First-principles data

crystal; case; theory; remark; bond dissociation energy D_0 [eV]
the gas-phase dissociation Rh(EtCp)(cod) → Rh(cod) + EtCp; cod: 1,5-cyclooctadiene; PBE0-D3(BJ)//ωB97X-D3(BJ); not checked against measurements; 3.87
gas-phase dissociation ZnMe(SiMe3) → Zn(SiMe3) + CH3; -; PBE0-D3(BJ)//ωB97X-D3(BJ); not checked against measurements; 2.85
gas-phase dissociation AlCl3(NMe3) → AlCl3 + NMe3; -; PBE0-D3(BJ)//ωB97X-D3(BJ); not checked against measurements; 1.87
removal of one fluorine atom from a free CF3OCF=CF2 molecule to leave CF2OCFCF2; parent molecule: perfluoro(methyl vinyl ether); CCSD(T)//ωB97X-D3(BJ); not checked against measurements; 5.46
bond scission in a free W(CO)2 molecule to form W(CO) and CO; -; PBE0-D3(BJ)//ωB97X-D3(BJ); "not checked against measurements; a ground state's spin is unsure"; 2.32
gas-phase bond fission of RuCl3(NH2) yielding RuCl2(NH2) + Cl; -; B2GP-PLYP-D3(BJ)//ωB97X-D3(BJ); not checked against measurements; 2.79
gas-phase dissociation FeCpCl → FeCp + Cl; -; B2GP-PLYP-D3(BJ)//ωB97X-D3(BJ); "not checked against measurements; a ground state's spin is unsure"; 4.72
gas-phase bond fission of S(O)H yielding SH + O; -; B2GP-PLYP-D3(BJ)//ωB97X-D3(BJ); not checked against measurements; 4.09